Calculated properties

r2SCAN+rVV10 predicts that the etch step (*N)2(*NH)Si(OH) + H2O(g) + H2O(g) → (*N)(*NH)Si(OH)2 + *NH + H2O(g) (H2O breaking the Si-N back bond (to *N), with a second H2O as the proton's relay) on β-Si3N4(0001) surface with 6.0 OH groups and 6.0 NH groups per nm² (A_cell = 1.50 nm²) (remark: the surface is metastable, as it has a lower form) has a zero-point correction to the activation barrier (from the adsorbed state) of -0.09 eV, a zero-point correction to the transition-state energy (relative to the separated reactants) of 0.10 eV, a zero-point correction to the co-adsorption energy of both molecules before reaction of 0.20 eV and a zero-point correction to the reaction energy (from the separated reactants to the separated products) of 0.12 eV.